Simulation summary

CH<sub>3</sub>CH<sub>2</sub>OH on C<sub>6</sub>H<sub>6</sub>-precovered Mo(110) (1.7 C<sub>6</sub>H<sub>6</sub>/nm²) (1.75 nm² surface supercell) was studied in RPBE//rev-vdW-DF2 (remark: the same calculation in rev-vdW-DF2 missed its lab check on clean surfaces), where its adsorption energy ΔE<sub>ads</sub> (exothermic negative) equals 0.22 eV. Within r2SCAN+rVV10//rev-vdW-DF2, H<sub>2</sub> on Ru(10-15) + 2.4 Me-amd/nm² precoverage (1.69 nm² cell, Me-amd: N,N'-dimethylacetamidinate) (remark: the same calculation in rev-vdW-DF2 missed its lab check on clean surfaces; an adsorbed state may be short-lived; it may split as it lands) is found to have an adsorption energy ΔE<sub>ads</sub> (exothermic negative) of -0.59 eV. Si(OEt)4 adsorbed on fluorinated rutile TiO2(110), with 5.2 terminal F and 5.2 bridging F per nm² (coverage 0.87 per nm², intact) was studied in RPBE-D3//r2SCAN+rVV10 (remark: not checked against measurements; depends on the slab's thickness; the surface is metastable, as it has a lower form; a bond of the surface opens), where its adsorbate binding energy E<sub>b</sub> (more negative = stronger binding) equals -1.66 eV. Within ωB97M-V//r2SCAN+rVV10, MeOH adsorbed on bare α-Al2O3(1-102) (coverage 0.82 per nm², intact) is found to have an adsorbate binding energy E<sub>b</sub> (more negative = stronger binding) of -1.76 eV. Within r2SCAN+rVV10, NF<sub>3</sub> on θ = 0.5 ML O (threefold hollows, 2×1) on W(110) (molecularly adsorbed at 0.88 per nm²) (remark: not checked against measurements; at best metastable, as a reacted form is lower in r2SCAN+rVV10) is found to have an adsorbate binding energy E<sub>b</sub> (more negative = stronger binding) of -0.29 eV. Within r2SCAN+rVV10, NO precursor or reactant on an unpassivated β-Si<sub>3</sub>N<sub>4</sub>(0001) surface (molecularly adsorbed at 0.67 per nm²) (remark: not checked against measurements; the surface is metastable, as it has a lower form) is found to have an adsorbate binding energy E<sub>b</sub> (more negative = stronger binding) of -2.19 eV. Co(iPr-amd)2 adsorbed on Co/Si-terminated CoSi(100) precovered with 14.1 Si per nm² (1.56 nm² cell, iPr-amd: N,N'-diisopropylacetamidinate) was studied in r2SCAN+rVV10//rev-vdW-DF2 (remark: the same calculation in rev-vdW-DF2 missed its lab check on clean surfaces; the slab's lower magnetic state isn't used; may be bound too weakly, as this method favours another spin), where its adsorption energy ΔE<sub>ads</sub> (exothermic negative) equals -1.68 eV. Within RPBE//rev-vdW-DF2, IrH(PF<sub>3</sub>)<sub>4</sub> on PF<sub>3</sub>-precovered Ir(111) (1.9 PF<sub>3</sub>/nm²) (1.61 nm² surface supercell) (remark: the same calculation in rev-vdW-DF2 missed its lab check on clean surfaces; an adsorbed state may be short-lived; only a state on top of the layer, and a chemisorbed one may have been missed) is found to have an adsorption energy ΔE<sub>ads</sub> (exothermic negative) of 0.38 eV. SiH2(NHtBu)2 adsorbed on bare Pt(111) (molecularly adsorbed at 0.60 per nm²) was studied in vdW-DF2 (remark: the same calculation in r2SCAN+rVV10 missed its lab check; at best metastable, as a reacted form is lower in r2SCAN+rVV10), where its adsorbate binding energy E<sub>b</sub> (more negative = stronger binding) equals -0.68 eV. C2H4 adsorbed on hydroxylated wurtzite ZnO(0001), with 5.6 bridging OH per nm² (coverage 0.92 per nm², intact) was studied in rev-vdW-DF2//r2SCAN+rVV10 (remark: not checked against measurements; the slab has an unscreened polarization field; a bond of the surface opens), where its adsorbate binding energy E<sub>b</sub> (more negative = stronger binding) equals -0.67 eV. InMe3 adsorbed on diamond(111), with one H on each top C atom (molecularly adsorbed at 1.14 per nm²) was studied in RPBE-D3//r2SCAN+rVV10 (remark: not checked against measurements), where its adsorbate binding energy E<sub>b</sub> (more negative = stronger binding) equals -0.48 eV. Within optB88-vdW//rev-vdW-DF2, RhCl3 adsorbed on Rh(111) precovered with 11.9 H per nm² (1.01 nm² cell) (remark: the same calculation in rev-vdW-DF2 missed its lab check on clean surfaces) is found to have an adsorption energy ΔE<sub>ads</sub> (exothermic negative) of -3.74 eV.